Simulation summary

Task: estimate the the study of a defect (r2SCAN+rVV10, against HSE06's band edges) result for In on Ge's site in GeAs in C2/m.
Answer: defect's formation energy in mid-gap, under the growth that favours it 0.44 eV